Computed values

According to RPBE on rescaled r²SCAN geometries, a phosphorus interstitial defect in Al₂Au (Fm3̄m) (P_Au plus the kicked-out Au atom, p_PH₃ = p_H₂ = 1 bar, competing compounds not considered) (remark: not checked against measurements; the lowest interstitial has a host atom off its site, which may take a high barrier to reach; in the undisturbed crystal it would dissolve less, bind to vacancies more strongly and perhaps move faster) has a log10 of the equilibrium concentration of dissolved P in atoms per host atom at 100 °C of -24.3, a log10 of the equilibrium concentration of dissolved P in atoms per host atom at 400 °C of -12.7 and a log10 of the equilibrium concentration of dissolved P in atoms per host atom at 800 °C of -7.2.
At the RPBE on rescaled r²SCAN geometries level, a phosphorus interstitial defect in AlRh (Pm3̄m) (PH₃ and H₂ partial pressures of 1 bar each, compound formation neglected) (remark: not checked against measurements; the small cell strains the interstitial, raising its energy) shows a log10 of the equilibrium concentration of dissolved P in atoms per host atom at 100 °C of -69.0, a log10 of the equilibrium concentration of dissolved P in atoms per host atom at 400 °C of -37.7 and a log10 of the equilibrium concentration of dissolved P in atoms per host atom at 800 °C of -23.1.
According to r²SCAN, a phosphorus interstitial defect in W (Pm3̄n) (PH₃ and H₂ partial pressures of 1 bar each, compound formation neglected) (remark: not checked against measurements) has a log10 of the equilibrium concentration of dissolved P in atoms per host atom at 100 °C of -52.7, a log10 of the equilibrium concentration of dissolved P in atoms per host atom at 400 °C of -29.1 and a log10 of the equilibrium concentration of dissolved P in atoms per host atom at 800 °C of -18.0.
According to r²SCAN+rVV10 on rescaled r²SCAN geometries, a phosphorus interstitial defect in NbSi₂ (P6₂22) (1 bar P2 atmosphere, in the absence of compound formation) (remark: not checked against measurements) has a log10 of the equilibrium concentration of dissolved P in atoms per host atom at 100 °C of -31.1, a log10 of the equilibrium concentration of dissolved P in atoms per host atom at 400 °C of -19.6 and a log10 of the equilibrium concentration of dissolved P in atoms per host atom at 800 °C of -14.2.
At the PBEsol on rescaled r²SCAN geometries level, a phosphorus interstitial defect in IrO₂ (P4₂/mnm) (1 bar P2 atmosphere, in the absence of compound formation) (remark: not checked against measurements) shows a log10 of the equilibrium concentration of dissolved P in atoms per host atom at 100 °C of -23.1, a log10 of the equilibrium concentration of dissolved P in atoms per host atom at 400 °C of -15.2 and a log10 of the equilibrium concentration of dissolved P in atoms per host atom at 800 °C of -11.5.
According to PBEsol on rescaled r²SCAN geometries, interstitial P in Ti2N (P42/mnm) (P takes a site of N and pushes that atom out, under 1 bar each of PH3 and H2, if no compound forms) (remark: not checked against measurements; the lowest interstitial has a host atom off its site, which may take a high barrier to reach; in the undisturbed crystal it would dissolve less, bind to vacancies more strongly and perhaps move faster) has a log10 of the equilibrium concentration of dissolved P in atoms per host atom at 100 °C of -6.5 and a log10 of the equilibrium concentration of dissolved P in atoms per host atom at 400 °C of -3.3.